compound  symmetry  case  theory  remark  result
CaLaAgTe3  P21/m  interstitial H, in the growth that favours it most  r2SCAN+rVV10 with HSE06 band edges  further charges may be stable  defect formation energy E^f for a mid-gap Fermi level 1.75 eV
Ba2CaWO6 (barium calcium tungstate)  I4/m  Ba-on-Ca antisite defect (Ba(Ca))  r2SCAN with HSE06 band edges  -  number of unpaired electrons in the +2 charge state 0.00; number of unpaired electrons in the +1 charge state 1; number of unpaired electrons in the 0 charge state 0.00
S2I2O11 (iodyl disulfate)  P21/c  O monovacancy (V(O)), 4e site (0.08, 0.67, 0.68)  r2SCAN+rVV10 with HSE06 band edges  further charges may be stable  charge-state transition level (0/+2) referenced to the VBM 1.54 eV; charge-state transition level (0/+2) under the CBM 2.80 eV
thallium tantalum sulfide Tl4Ta2S11  P-1  (001)-oriented surface, S-terminated, with Tl beneath, from the bulk band edges  HSE06 hybrid DFT  -  E_vac − E_CBM 3.25 eV